Simulation summary

crystal & symmetry & system & functional & result \\
\hline
Cu2BeGeS4 & #31 & - & DFT-HSE06 & calculated least direct gap 1.99 eV; calculated band gap with spin-orbit coupling 1.90 eV; density 4.03 g/cm³; energy above competing phases 7 meV/atom \\
AgAu2NbTe4 & #111 & - & HSE06 with spin-orbit coupling & excess of the least direct gap over the band gap by HSE06 with spin-orbit coupling 0.38 eV; narrowing of HSE06's band gap by spin-orbit coupling 0.09 eV \\
RbNdF4 & #166 & - & r2SCAN+U & bulk modulus 49 GPa \\
HgIn2Se2S2 & #216 & v_In[0], In-rich chemical potentials & r2SCAN+rVV10 & formation energy 3.9 eV \\